First-principles data

r²SCAN predicts that Ti-substituted HfO2 (monoclinic, P21/c) with a Ti cation fraction of 12.5% (stress-free, one quasi-random Hf28Ti4O64 cell) (remark: not checked against measurements) has a short lattice constant of the pseudocubic cell of 5.076 Å, a second-longest pseudocubic lattice parameter of 5.148 Å and a longest pseudocubic lattice parameter of 5.272 Å. HSE predicts that platinum substituting for zinc in wurtzite OZn (charge +1, spin 1/2, about Cs symmetry, nucleus: Pt with 5 O at 2.03 to 2.21 Å, part of the defect and with the most spin) (remark: transition-metal guests' couplings missed their lab check; much of the isotropic part may be the PAW potential's error; the orbital term is left out, and may be large) has a smallest-magnitude principal value of the ¹⁹⁵Pt hyperfine tensor of 800 MHz, an intermediate-magnitude principal value of the ¹⁹⁵Pt hyperfine tensor of 1011 MHz, a largest-magnitude principal value of the ¹⁹⁵Pt hyperfine tensor of 1609 MHz and a core-polarization part of the isotropic ¹⁹⁵Pt hyperfine coupling of -1048 MHz. r²SCAN gives an ordered alloy with yttrium at a site fraction x = 1/2 on the aluminum sublattice of AlN (space group No. 186) (wurtzite structure, neutral AlYN2 cell of symmetry P3m1, Y fills whole (0001) planes, in shear on (10-10) along [-12-10], other stresses relaxed) a normal strain εn across the shear plane at γ = 15.7% of 2.7 %, a normal strain εn across the shear plane at γ = 17.5% of 3.2 % and a normal strain εn across the shear plane at γ = 21% of 4.1 %. optB88-vdW//r2SCAN+rVV10 gives an inhibitor layer of (dimethylamino)trimethylsilane (bound by SiMe3(NMe2) → SiC3H9* + C2H6N*, opening a bond of the surface) on SiO2 (amorphous, dried, strained exposed Si, 1.4 free OH/nm²) (1.45 nm² cell) (remark: r2SCAN+rVV10 missed its lab check on layers' densities and losses; one more molecule would fit; one patch of a glass that a learned potential made; the slab has a lower form) a reaction energy per molecule for raising the grafting density from 0 to 0.7 nm⁻² of -3.58 eV and a reaction energy per molecule for raising the grafting density from 0.7 to 1.4 nm⁻² of -1.72 eV. r2SCAN-D4/SMD//B3LYP-D4 gives F⁻-induced Ge–O bond scission in the GeO2 model cluster Ge(OH)3-OGeH3 in water (3 further explicit waters, etchant at 1 mol/L, associative path) (remark: this method missed its lab check) a Gibbs free energy barrier at 25 °C (largest rise from the reactants or any preceding minimum) of 59.9 kJ mol⁻¹ and a decadic logarithm of the Eyring–Polanyi rate per bond in s⁻¹ at 25 °C with etchant at 1 mol dm⁻³ of 2.3. r²SCAN predicts that magnesium- and zirconium-codoped wurtzite AlN, with 8.33% and 8.33% of cation sites occupied, respectively ((0001) film at +3% biaxial strain, one quasi-random Al40Mg4Zr4N48 cell, single domain) (remark: the same calculation in r2SCAN+rVV10 missed its lab check) has a d33,f along the film normal of 12.29 pm/V. r²SCAN predicts that interstitial sulfur in AlIr (space group No. 221) (most stable site, S next to 2 Al and 3 Ir) (remark: the real crystal is probably full of vacancies, unlike this ideal one) has a shortest sulfur-aluminum distance of 2.07 Å, a shortest sulfur-iridium distance of 2.14 Å and a distance between the S atom and the closest Ir site of the perfect lattice of 1.58 Å. DD-r2SCAN gives Nb on Zr's site in monoclinic ZrO2 (space group P21/c) (in its lowest form at each charge) (remark: the supercell may bias an open shell's anisotropy; not checked against measurements) a strain derivative of the defect formation energy, dE_f/dε, for biaxial tension in the (001) plane, q = -1, EF at the VBM of -51 meV/% and a formation energy change per unit tensile strain under [100] uniaxial stress, q = -1, EF at the valence band maximum of -59 meV/%.